Calculated properties

r2SCAN+rVV10 predicts that a (0 0 1)-oriented In10SnS14 surface in Pm (remark: may be polar) has a surface energy of 0.5 J m⁻². DFT (r2SCAN) gives a (3 1 2)-oriented Ta6ReAu surface in Pm-3 a surface energy of 3.0 J m⁻². DFT (r2SCAN) predicts that a (7 1 0)-oriented Na4Li7Cu3SnTe9 surface in C222_1 has a surface energy of 0.3 J m⁻². DFT (r2SCAN) gives the (1 0 3) facet of Zr2(BO4)(PO4) in I-4 a surface energy of 0.9 J m⁻².